Formula	Space group	Case	Theory	Remark	Result
amorphous SiO2 with 4.1 F per nm²	-	etch step (*O)2SiF2 + HF(g) → (*O)SiF3 + *OH (HF breaking the Si-O back bond; once the site has reacted with 1 HF), at the Si that starts bonded to F at 1.56, F at 1.57, O at 1.60 and O at 1.60 Å, whose 1.60 Å bond breaks, 1.45 nm² cell	HSE06-D3(BJ)//r2SCAN+rVV10	one edge is a state of the slab's back; one patch of a glass that a learned potential made; one site of one small amorphous model; the surface is metastable, as it has a lower form	calculated gap of the thin slab with its surface states (before the step) 7.67 eV; highest occupied level of the slab (before the step, relative to vacuum) -9.83 eV; lowest unoccupied level of the slab (before the step, relative to vacuum) -2.16 eV; calculated gap of the thin slab with its surface states (at the transition state) 7.69 eV; calculated gap of the thin slab with its surface states (with the products adsorbed) 7.66 eV
HfN	Fm-3m	Bi migration by the vacancy mechanism, on N's site, paired with a vacancy of N, rich limits set by the pure elements or spontaneous vacancies, ignoring other compounds	RPBE on r2SCAN geometries	the same calculation in r2SCAN missed its lab check; diffusion in real samples may be far faster	activation energy of diffusion with equilibrium vacancies (Hf-rich) 2.43 eV; activation energy of diffusion with equilibrium vacancies (N-rich) 3.20 eV
a single Nb adatom at a B step (with a triangular microfacet) of Ru(0001)	-	-	transition-state theory on r2SCAN+rVV10 with PBEsol's prefactor	this method missed its lab check on barriers; the slab's magnetism may be an artefact; the prefactor is assumed, and may be tenfold off	rate per path of descending the step by exchange (25 °C) 9900 s⁻¹; rate per path of descending the step by exchange (100 °C) 500000 s⁻¹; rate per path of descending the step by exchange (250 °C) 4.4e+07 s⁻¹; rate per path of descending the step by exchange (400 °C) 5.2e+08 s⁻¹
the gas-phase dissociative electron attachment e⁻ + Te(NH2)(NEt2) → Te(NH2)⁻ + NEt2	-	-	ωB97M-V//ωB97X-D3(BJ)	not checked against measurements	thermochemical threshold energy at 0 K 0.24 eV
amorphous In-Zn-O with In:Zn = 1:2	-	O atom (bonded to 1 In and 2 Zn; to 2 In and 2 Zn without the defect; 2.23 Å from the defect) at an O vacancy (charge 0; the missing O was bonded to 2 In and 2 Zn; nearest metals Zn at 2.1 Å, Zn at 2.2 Å, In at 2.3 Å, In at 2.6 Å and Zn at 3.3 Å)	HSE06 on r2SCAN geometries	such values missed their lab check; a learned potential made the glass	quadrupole coupling C_Q of ¹⁷O -4.53 MHz
Pca2_1 HfO2 (010) slab in vacuum (6 cation layers)	-	polar axis c, with 1 NH3 taken up on each face per 26 Å² cell	one-shot HSE06 on r2SCAN+rVV10 orbitals and geometries	not checked against measurements; the bare film is only metastable	energy change from the bare film (per NH3 taken up, negative if favorable) -1.433 eV
amorphous In-Ga-O with In:Ga = 3:1	-	O atom (bonded to 2 In and 1 Ga; 3.18 Å from the defect) at an O vacancy (charge 0; the missing O was bonded to 4 In; nearest metals In at 1.7 Å, In at 2.3 Å, In at 2.6 Å, In at 2.7 Å and Ga at 2.9 Å)	HSE06 on r2SCAN geometries	such values missed their lab check; a learned potential made the glass; it may ionize in a larger cell	quadrupole coupling C_Q of ¹⁷O 4.07 MHz
bare a-Al2O3 surface	-	surface Al atom (bonded to 4 O; 2.4 Å below the adsorbate-free surface's top heavy atom) beside intact adsorbed ZnEt2, coverage 0.90 per nm²	PBEsol ΔSCF on r2SCAN+rVV10 geometries	its lab check passed, but had no case like this; one small patch, and a learned potential made the glass; its calibration, in a metal, may not carry over; at best metastable, as a reacted form is lower; a bond of the surface opens	core-level Al 2p3/2 binding energy (from the vacuum level of the adsorbate-free surface, calibrated to one measured line) 79.91 eV
a-In–Ga–Zn–O with cation ratio In:Ga:Zn = 3:2:1	-	In atom (with a share of the trapped electrons; neighbours O at 2.12, 2.18, 2.26 and 2.45 Å; nearest metal Ga at 3.10 Å; 1.76 Å from the defect) at an O vacancy (charge 0; the missing O was bonded to 2 In and 1 Ga; nearest metals In at 1.5 Å, In at 1.8 Å, Ga at 2.2 Å, In at 3.6 Å and Ga at 3.7 Å)	LAK on r2SCAN geometries	such values missed their lab check, which had only other elements; a learned potential made the glass; the structure isn't a minimum in HSE06	quadrupole coupling C_Q of ¹¹⁵In 229 MHz; field-gradient asymmetry η 0.43
unmodified TiN (100) surface	-	ordered monolayer of the carboxylic acid C7HF5O2 (R-COOH → RCOO* + ½ H2, R = pentafluorophenyl), 2.8 molecules per nm², 1 per cell	BEEF-vdW on rev-vdW-DF2 geometries	this kind of calculation missed its lab check; such changes were mostly too negative	change in work function on coating 1.28 eV
Ni2Si	Pnma	Co2Si-type structure, axes b < a < c, in tension along [001], other stresses relaxed	DFT (PBEsol)	-	true tensile stress (at 1% tensile strain) 2.33 GPa; true tensile stress (at 2.5% tensile strain) 5.36 GPa; true tensile stress (at 5% tensile strain) 9.20 GPa; true tensile stress (at 7.5% tensile strain) 11.7 GPa; true tensile stress (at 10% tensile strain) 13.1 GPa; true tensile stress (at 12.5% tensile strain) 13.9 GPa
amorphous In-Ga-Zn oxide (In:Ga:Zn = 4:1:1)	-	O atom (bonded to 3 In and 1 Zn at 1.99 to 2.17 Å), defect-free, quenched sample 5	r2SCAN meta-GGA	such values missed their lab check; a learned potential made the glass	quadrupole coupling C_Q of ¹⁷O -1.38 MHz; field-gradient asymmetry η 0.57